Calculated properties

At the the study of a defect (r2SCAN+rVV10, against HSE06's band edges) level, a H interstitial in Be2GeSiAs4 [P21] shows a ΔHf of the defect at EF = E_VBM + Eg/2 in its most favorable growth limit of 1.82 eV.

According to the study of a defect (r2SCAN, against HSE06's band edges), a H interstitial in HgBe4Te5 [C2] has a ΔHf of the defect at EF = E_VBM + Eg/2 in its most favorable growth limit of 1.49 eV.